{"formula": "amorphous HfO₂ with 6.7 OH/nm²", "case": "reaction C6H12BO3* + H* → C6H13BO3 at a full inhibitor layer of pinacolborane (bound by HBpin + H* → BC6H12O2* + H2; 3.3 per nm²), slab cell with a surface area of 1.19 nm²", "xc": "transition-state theory on r2SCAN+rVV10", "remark": "this method missed its lab check on layers' densities and losses; one patch of a glass that a learned potential made", "Arrhenius activation energy of the forward reaction (250 °C) [eV]": 1.17, "log10 of the prefactor of the forward reaction in s⁻¹ (250 °C)": 13.0, "log10 of the rate constant of the forward reaction in s⁻¹ (250 °C)": 1.7, "log10 of the reverse rate constant in s⁻¹ (250 °C)": 9.0, "Arrhenius activation energy of desorption of the gaseous product (250 °C) [eV]": 1.42, "log10 of the prefactor of desorption of the gaseous product in s⁻¹ (250 °C)": 18.7}